Crystal	System	Theory	Remark	Distance from O to its nearest bonded Zr neighbour [Å]	Maximum O–Zr bond length [Å]	Length of the O-Al bond to the adsorbed species [Å]
hydroxylated m-ZrO₂(001) at a bridging OH coverage of 7.5 nm⁻²	surface O atom (bonded to 2 Zr, and to Al of the adsorbate; 0.2 Å below the adsorbate-free surface's top heavy atom) beside the adsorbed product of the step O-H* + AlCl3 → O-AlCl2* + HCl, at a coverage of 0.93/nm²	r2SCAN+rVV10	the product may have lower forms	2.05	2.16	1.82